r²SCAN+rVV10 run on zinc cluster containing 3 atoms, supported on copper(111), lowest-energy non-flat-lying structure (remark: the heaped form may be barely stable, or a saddle) finished: shortest Zn-Zn internuclear distance in the cluster = 2.48 Å, shortest distance to a surface Cu atom = 2.41 Å, total Bader charge of the cluster = 0.36 e, net Hirshfeld spin moment of the cluster = 0.0 μB, E_adh (vs. isolated cluster at its as-adsorbed geometry, positive if bound) = 3.47 eV
r²SCAN+rVV10 run on supported Zn_4 cluster on bare InP(110), lowest-energy non-flat-lying structure (remark: the heaped form may be barely stable, or a saddle) finished: shortest Zn-Zn internuclear distance in the cluster = 2.46 Å, shortest distance to a surface P atom = 2.34 Å, total Bader charge of the cluster = 0.66 e, net Hirshfeld spin moment of the cluster = 0.0 μB, E_adh (vs. isolated cluster at its as-adsorbed geometry, positive if bound) = 3.25 eV
r²SCAN+rVV10 run on Zn_6 cluster on β-Si3N4(10-10) with 4.5 NH2 and 4.5 NH groups per nm², energetically preferred flat adsorption geometry (remark: a lower structure may have been missed; the flat form may be barely stable, or a saddle) finished: shortest Zn-Zn internuclear distance in the cluster = 2.53 Å, shortest distance to a surface N atom = 2.23 Å, total Bader charge of the cluster = 0.08 e, net Hirshfeld spin moment of the cluster = 0.1 μB, E_adh (vs. isolated cluster at its as-adsorbed geometry, positive if bound) = 1.77 eV